Task: estimate the r²SCAN+rVV10 result for HfSiAlOx glass (Hf:Si:Al = 59:30:11) (remark: a learned potential made the glass).
Answer: harmonic heat capacity at 500 K 0.423 J g⁻¹ K⁻¹ and harmonic heat capacity at 600 K 0.442 J g⁻¹ K⁻¹

Task: estimate the DFT-HSE06 result for Os(Si) in SiO glass (atomic ratio Si:O = 33.3:66.7) (⟨…⟩ over sites) (remark: this method failed its lab check; a learned potential made the glass; HSE06 spreads holes too much in silica).
Answer: ε(2+/+) − E_v 0.61 eV, E_c − ε(2+/+) 6.88 eV, ε(+/0) − E_v 2.73 eV, E_c − ε(+/0) 4.76 eV, ε(0/-) − E_v 4.50 eV and E_c − ε(0/-) 3.00 eV

Task: estimate the r²SCAN+rVV10 result for amorphous In35Sn35Mg30 oxide (remark: a learned potential made the glass).
Answer: mass density 5.93 g cm⁻³

Task: estimate the DFT-HSE06 result for F(i) in ZnSnO glass (atomic ratio Zn:Sn:O = 20:20:60) (⟨…⟩ over sites) (remark: this method failed its lab check; a learned potential made the glass; the carrier often lies away from the defect).
Answer: ε(0/-) − E_v 1.06 eV and E_c − ε(0/-) 1.45 eV